According to r2SCAN+U+rVV10, FeI3Br4 [Imm2] has an absolute local spin moment on Fe including SOC of 3.83 μ_B.
At the r2SCAN+rVV10 level, monoclinic Cl2Cs2I4Ta [No. 12] shows an absolute local spin moment on Ta including SOC of 0.50 μ_B.
At the r2SCAN+rVV10 level, monoclinic Cs3PaSe3 [No. 12] shows an absolute local spin moment on Pa including SOC of 0.52 μ_B and a total spin moment M_spin with spin–orbit coupling (SOC) of 0.98 μB per formula unit.
According to r2SCAN+rVV10, triclinic Cl6CsIn2Pu [No. 1] has an absolute local spin moment on Pu including SOC of 4.55 μ_B and a total spin moment M_spin with spin–orbit coupling (SOC) of 4.86 μB per formula unit.
At the r2SCAN+rVV10 level, orthorhombic Ba2Sb2Sc [No. 72] shows an absolute local spin moment on Sc including SOC of 0.45 μ_B.
At the r2SCAN+rVV10 level, rhombohedral HgSSeV [No. 160] shows an absolute local spin moment on V including SOC of 0.86 μ_B and a total spin moment M_spin with spin–orbit coupling (SOC) of 0.94 μB per formula unit.
At the r2SCAN+rVV10 level, tetragonal Bi2La4N [No. 139] shows an absolute local spin moment on La including SOC of 0.12 μ_B and a total spin moment M_spin with spin–orbit coupling (SOC) of 1.76 μB per formula unit.
At the r2SCAN+rVV10 level, monoclinic Po6Rb2U3 [No. 12] shows an absolute local spin moment on U including SOC of 2.51 μ_B and a total spin moment M_spin with spin–orbit coupling (SOC) of 7.81 μB per formula unit.
At the r2SCAN meta-GGA level, orthorhombic BiEu2InO7 [No. 74] shows an absolute local spin moment on Eu including SOC of 5.97 μ_B and a total spin moment M_spin with spin–orbit coupling (SOC) of 11.95 μB per formula unit.
According to r2SCAN+U, orthorhombic AtCuHO4 [No. 62] has an absolute local spin moment on Cu including SOC of 0.71 μ_B.
According to r2SCAN+rVV10, triclinic Cl2S2Yb [No. 2] has an absolute local spin moment on Yb including SOC of 0.22 μ_B and a total spin moment M_spin with spin–orbit coupling (SOC) of 0.05 μB per formula unit.
According to r2SCAN meta-GGA, Cr2CoIr [I4/mmm] has an absolute local spin moment on Cr including SOC of 2.62 μ_B, an absolute local spin moment on Co including SOC of 1.46 μ_B and an absolute local spin moment on Ir including SOC of 0.15 μ_B.
According to r2SCAN meta-GGA, orthorhombic Am2O9P2 [No. 64] has an absolute local spin moment on Am including SOC of 4.20 μ_B.
According to r2SCAN+rVV10, Rb3LaU2Se6 [C2/m] has an absolute local spin moment on U including SOC of 2.54 μ_B and a total spin moment M_spin with spin–orbit coupling (SOC) of 5.78 μB per formula unit.
According to r2SCAN meta-GGA, HfNi4Rh [F-43m] has an absolute local spin moment on Ni including SOC of 0.43 μ_B, an absolute local spin moment on Rh including SOC of 0.41 μ_B and a total spin moment M_spin with spin–orbit coupling (SOC) of 1.68 μB per formula unit.
At the r2SCAN+U+rVV10 level, monoclinic Cl5HgMnNa [No. 15] shows an absolute local spin moment on Mn including SOC of 4.31 μ_B.